DFT results

According to r²SCAN, KPt4P [P4/nbm, no. 125] has an average volume per atom of 20 Å³ per atom.
According to r2SCAN+rVV10, BaSn(BO3)2 [R-3, no. 148] has an E_form of -2.7 eV atom⁻¹.
According to r²SCAN, Dy4MgBi5 [R-3m, no. 166] has an E_form of -0.9 eV atom⁻¹.
According to time-dependent LDA, YMgAl [R-3m] has a main EELS peak energy (TDDFT) of 12.9 eV.
According to r2SCAN+U+rVV10, NaNiWCl6 [P222_1, no. 17] has a theoretical lowest direct bandgap of 3.23 eV.
According to r²SCAN, Ni2CoGaSe4 [Cm, no. 8] has a net magnetic moment μ of 0.0 μB/atom.
At the HSEsol level, KInTe2 [I-4m2, no. 119] shows a theoretical lowest direct bandgap of 1.63 eV, a calculated density of 4.80 g/cm³ and a signed distance to the hull of all other phases (positive above) of 58 meV per atom.
At the r²SCAN level, AgPd2SnSe4 [P-3m1, no. 164] shows a net magnetic moment μ of 0.0 μB/atom.
According to HSE, CaAc2S4 [Pbam, no. 55] has a theoretical band-gap energy of 2.5 eV.
According to GGA-PBEsol, SrPdH3 [Pm-3m, no. 221] (compare: elements) has an electronic band gap from the PBE functional revised for solids (PBEsol) of 0.00 eV.
According to r2SCAN+rVV10, LiSbF4 [I41/a] has a fraction of antimony s states at the valence band edge of 40 %.
At the r²SCAN level, CuTaMoO6 [R3] shows an E_form of -2.1 eV atom⁻¹.